HfWO5 [Pm, monoclinic] by PET-MAD-S 1.6 (machine-learned potential) -> atomic volume 13.5 Å^3/atom
MnZnTe2 [P-6m2, hexagonal] by MACE-MPA-0 (machine-learned potential) -> atomic volume 29.8 Å^3/atom